formula, space group, method, Θ_D (elastic) [K]
Ba₂CuZn, R3m, rVV10, 122.7